Task: estimate the DFT-r2SCAN result for Ti2Nb7 [C2/m] (at 2 GPa).
Answer: average volume per atom 18 Å³/atom

Task: estimate the SevenNet-0 (machine-learned potential) result for orthorhombic Sn2AgSe3 [Immm, #71] (+2% biaxial strain in the (001) plane).
Answer: strain energy 4.731 meV atom⁻¹ and mean biaxial stress (tension positive) 1.490 GPa

Task: estimate the DFT-r2SCAN result for orthorhombic ordered Hf0.75Ti0.25TaSi [Amm2, #38] (-3% uniaxial strain along [010]).
Answer: longest Hf–neighbour distance in the first coordination sphere 2.773 angstrom and mean strain normal to the load axis 0.422 %

Task: estimate the DFT-PBEsol result for hexagonal HfO (hafnium monoxide) [P-62m, #189] (-3% uniaxial strain along [11-20], other dimensions held).
Answer: electronic DOS in a window of about ±0.2 eV centered on the Fermi energy 0.028 states/eV per atom, strain energy 13.98 meV atom⁻¹ and uniaxial stress σ (positive in tension) -12.46 GPa